{"compound": "reaction CoCp(CO)2* → CoCp(CO)* + CO* on Si-terminated CoSi2(111) precovered with 8.1 Cl per nm²", "system": "supercell area of 1.49 nm²", "method": "rev-vdW-DF2", "remark": "the surface itself rearranges", "cobalt-carbon distance in the activated complex (bond being broken) [Å]": 2.85, "magnitude of the imaginary frequency at the transition state in the rigid-slab approximation [cm⁻¹]": 101, "Q_ads^TS (Bader, net) [e]": 0.62, "zero-point energy correction to the forward activation energy [eV]": -0.06}